First-principles data

When BaPdSi3 (barium palladium silicide) (I4mm) is calculated with r²SCAN, the shear elastic modulus is 48 GPa and the E is 120 GPa.
When La6Pt2N (P21/c) is calculated with r²SCAN, the magnetic moment per atom is 0.00 μB/atom.
We ran r²SCAN on FeRh3 intermetallic (I4/mmm) and found that its volume per atom is 13.5 A^3/atom.
When La4S3I (P63/mmc) is calculated with r²SCAN, the formation energy from the elements is -2.13 eV per atom.
We ran r²SCAN+rVV10 on Nb2S3 (niobium sulfide) (P2_1/m) and found that its theoretical band gap E_g is 0.00 eV.
We ran r²SCAN on ScHfGaGe3 (Amm2) and found that its formation energy from the elements is -0.54 eV per atom.
We ran r²SCAN+rVV10 on the (01-15) surface of TlScF6 (R-3) (remark: about 0.5 eV more on a face of like energy) and found that its semi-local DFT electron affinity (EA) is 5.67 eV and its semi-local DFT ionization potential (IP) is 10.28 eV.
When perovskite LaPdO3 is calculated with r²SCANh, the theoretical band gap E_g is 0.00 eV.